Task: estimate the DFT-r2SCAN result for Pt2InGe (Pmmn).
Answer: imaginary part of the dielectric constant due to interband transitions at 3 eV 10 and imaginary part of the dielectric constant due to interband transitions at 5 eV 8.6